Crystal; Space group; System; Functional; Result
H2NiTa; Cmcm, No. 63; -; r2SCAN; "maximum phonon frequency ω_max at the Gamma point (no NAC) 1428 cm-1; lowest optical phonon frequency 88 cm-1; frequency of H vibrating in phase with its periodic images 1277 cm-1"
CaH3Pt; Pm-3m, No. 221; -; r2SCAN; "mass per unit volume 7.71 g/cm3; energy relative to the most stable decomposition products 37 meV per atom; cohesive energy (E_coh) 3.57 eV/atom; electronic density of states at the Fermi level N(EF) 0.13 per eV per atom"
Br6TeZn4; F-43m, No. 216; -; r2SCAN; mean atomic volume 35.1 Å^3/atom
O6ReSr2Ta; Fm-3m, No. 225; -; PBEsol; "maximum local magnetic moment 0.42 μ_B; Js 0.08 T; Fermi-level spin polarization magnitude 2 %; energy by which FM order is favored over the best competing order 6 meV per magnetic atom"
PtBr2F; Immm; -; r²SCAN, from the optical spectrum; ħω_p (Drude) 3.38 eV
SrPd2Be2; I4/mmm; -; PBEsol; mean atomic volume 16.6 Å^3/atom
cubic OSZr; -; temperature: 300, grain: 20; Boltzmann equation in PET-MAD, on a structure that the potential relaxed and DFT didn't; "κC/(κP + κC) at 300 K (phonon BTE, ML potential) 2 %; 4ph share of the total scattering rate of heat-carrying phonons at 300 K (phonon BTE with an ML potential) 3 %; phonon MFP at 50% of cumulative κL at 300 K from the Boltzmann transport equation with an MLIP 30.2 nm; average lattice thermal conductivity at 300 K for a grain size of 20 nm (BTE, machine-learning potential) 3.49 W/mK"
A15 IrTi3; Pm-3n, No. 223; -; r2SCAN; "mass per unit volume 8.90 g/cm3; energy relative to the most stable decomposition products -29 meV per atom; cohesive energy (E_coh) 5.91 eV/atom; electronic density of states at the Fermi level N(EF) 0.94 per eV per atom"
LiP3Zn4; R-3m, No. 166; -; r2SCAN; calculated E_gap 0.67 eV
BPdPt2; Cmcm, No. 63; treated as non-magnetic; r2SCAN; formation energy per atom -0.22 eV/atom
BaIn2Mg2; I4/mmm, No. 139; -; PBEsol; formation energy per atom -0.34 eV/atom
B4CuNb; P6/mmm, No. 191; -; r2SCAN; formation energy per atom -0.18 eV/atom